DFT results

HSE06 run on CoMgRuSi [#216], (110) surface plane, 12.3 Å slab finished: work function = 4.10 eV
r²SCAN run on AlB2-type HfB2 [P6/mmm] finished: density of states within about 0.2 eV of the Fermi level = 0.100 states/eV per atom
EV93 run on K2PbO3 [Cmc21], Bi substituting for Pb, 1 in 6 finished: net spin moment of the cell = 1.002 μB, largest spin moment on one atom = 0.161 μB
PBEsol run on O6Rh2W [#136], (001) surface plane, 13.5 Å slab finished: density of states within about 0.2 eV of the Fermi level = 0.494 states/eV per atom
optPBE-vdW run on N4Nb2WZr [#156], (11-20) surface plane, 4.5 Å slab (remark: doubtful: it includes the strain energy of another functional's geometry) finished: surface energy = 2.26 J/m²
r2SCAN+rVV10+SOC run on CaPtH4 [Immm], (100) surface, 11.6 Å film finished: ionization energy = 5.17 eV
r²SCAN run on AgCu2 [#12], neutral Cu vacancy (V_Cu) (site 3 of 3), 36-atom cell, Ag-rich growth conditions finished: formation energy = 0.96 eV
HSE06 run on Fe2Pt3 [#43], (010) surface plane, 6.5 Å slab (remark: doubtful: it includes the strain energy of another functional's geometry) finished: surface energy = 2.12 J/m²
r²SCAN run on C2InPTi4 [#187], (11-20) surface plane, 6.2 Å slab finished: density of states within about 0.2 eV of the Fermi level = 0.611 states/eV per atom
HSE06 run on ordered TiPdIn0.5Ga0.5 [#187], neutral Ga vacancy (V_Ga), supercell size: 36 atoms finished: density of states within about 0.4 eV of the Fermi level = 0.535 states/eV per atom
HSE06 run on ordered GaP0.5Sb0.5 [#8] finished: calculated smallest direct gap = 1.081 eV
r²SCAN run on Ti3TaAl2N2 [P3m1], C substituting for N (next to 3 Ta and 3 Ti), 1 in 8 finished: density of states within about 0.4 eV of the Fermi level = 0.391 states/eV per atom